Computed values

FeO2H2F in C2 by DFT (r2SCAN) => formation enthalpy -1.55 eV atom⁻¹
NbGeSb in P4/nmm by DFT (PBE) => formation enthalpy -0.33 eV atom⁻¹
Ca4LaAg3 in I4/mcm by DFT (r2SCAN) => formation enthalpy -0.23 eV atom⁻¹
PdRh2NiMn4 in P4/mmm by DFT (r2SCAN) => formation enthalpy -0.41 eV atom⁻¹
FeLiCs2F6 in Fm-3m by r²SCAN+U => formation enthalpy -2.93 eV atom⁻¹
Ti2Fe3SbTe in Fd-3m by DFT (PBEsol) => formation enthalpy -0.23 eV atom⁻¹
LiFeAlSi in F-43m by DFT (r2SCAN) => formation enthalpy -0.14 eV atom⁻¹
V4SiB4 in Immm by DFT (PBE) => formation enthalpy -0.69 eV atom⁻¹
Pd5MnP in P4/mmm by DFT (r2SCAN) => formation enthalpy -0.53 eV atom⁻¹
Mn3NiY4O12 in P-1 by r²SCAN+U => formation enthalpy -2.95 eV atom⁻¹
AlCo22Zr6 in Fm-3m by DFT (r2SCAN) => formation enthalpy -0.22 eV atom⁻¹
Ni4ZnO5 in C2/m by r²SCAN+U => formation enthalpy -1.30 eV atom⁻¹
ZnFe2 in Fd-3m by DFT (r2SCAN) => formation enthalpy 0.23 eV atom⁻¹
LiMnSbTe3 in Cm by r²SCAN+rVV10 => formation enthalpy -0.50 eV atom⁻¹
FeRbSiO4 in Cm by r²SCAN+U => formation enthalpy -2.40 eV atom⁻¹
Cd2IrBa in Cmcm by DFT (r2SCAN) => formation enthalpy -0.23 eV atom⁻¹
SCl4 in I-43m by PBE+D3 => formation enthalpy -0.32 eV atom⁻¹
ordered W0.5Mo0.5PO4 in Cm by DFT (r2SCAN) => formation enthalpy -2.04 eV atom⁻¹
TaCsN2Br6 in I-4m2 by r²SCAN+rVV10 => formation enthalpy -1.09 eV atom⁻¹
SrCaCr2P2 in P4mm by DFT (r2SCAN) => formation enthalpy -0.81 eV atom⁻¹
AlIr3Ca2 in P6_3/mmc by DFT (r2SCAN) => formation enthalpy -0.65 eV atom⁻¹
OsGe4P4 in P1 by DFT (r2SCAN) => formation enthalpy -0.21 eV atom⁻¹
Rb6V11O28 in Cm by r²SCAN+U => formation enthalpy -2.42 eV atom⁻¹
Mo2Rb3Cl9 in P-3m1 by r²SCAN+U => formation enthalpy -1.73 eV atom⁻¹